With r2SCAN, we obtain for a Ga atom (with a share of the trapped electrons; neighbours O at 1.84, 1.91 and 1.97 Å; nearest metal Ga at 2.48 Å; 2.69 Å from the defect) at interstitial H (charge -1; as a hydroxyl; nearest metals Ga at 2.4 Å, Ga at 2.5 Å, Ga at 2.5 Å, Ga at 2.7 Å and Ga at 2.9 Å) in amorphous Ga-Zn-O with Ga:Zn = 5:1 (remark: such values missed their lab check; a learned potential made the glass; metals trap two of the electrons; includes a lasting rearrangement of the glass) a ⁷¹Ga quadrupole coupling C_Q (eQV_zz/h) of -21.8 MHz and a η_Q of 0.31. Calculations on a Ga atom (bonded to 4 O; 3.50 Å from the defect) at interstitial H (charge -1; as H on metal; nearest metals Ga at 1.6 Å, Ga at 3.3 Å, Ga at 3.4 Å, Ga at 3.5 Å and Ga at 3.5 Å) in amorphous Ga-Zn oxide (Ga:Zn = 2:1) with r2SCAN (remark: such values missed their lab check; a learned potential made the glass; usually not the lowest form at this charge) yield a ⁷¹Ga quadrupole coupling C_Q (eQV_zz/h) of 13.1 MHz and a η_Q of 0.59. Calculations on a Ga atom (bonded to 5 O; 3.95 Å from the defect) (the lower in coupling of 2 such) at an O vacancy holding one H (charge -1; as H on metal; the missing O was bonded to 3 Ga; nearest metals Ga at 1.8 Å, Ga at 1.8 Å, Ga at 2.6 Å, Ga at 3.4 Å and Ga at 3.5 Å) in amorphous In-Ga-O with In:Ga = 1:5 with LAK on r2SCAN geometries (remark: such values missed their lab check; a learned potential made the glass; metals trap two of the electrons, and in HSE06 such forms are almost never as stable as charge +1; includes a lasting rearrangement of the glass) yield a ⁷¹Ga quadrupole coupling C_Q (eQV_zz/h) of -13.8 MHz. Calculations on a Ga atom (bonded to 5 O; to 4 O without the defect; 3.78 Å from the defect) at interstitial H (charge -1; as a hydroxyl; nearest metals Ga at 2.5 Å, Ga at 2.5 Å, Ga at 2.8 Å, Ga at 2.9 Å and Ga at 3.1 Å) in Ga2O3 in the amorphous phase with r2SCAN (remark: such values missed their lab check; a learned potential made the glass; metals trap two of the electrons) yield a ⁷¹Ga quadrupole coupling C_Q (eQV_zz/h) of 18.2 MHz and a η_Q of 0.84.